DFT results

r2SCAN+rVV10 run on amorphous Si21Sb15Te64 (remark: a learned potential made the glass) finished: c_v (harmonic, 500 K) = 0.231 kJ/(kg K), c_v (harmonic, 600 K) = 0.232 kJ/(kg K)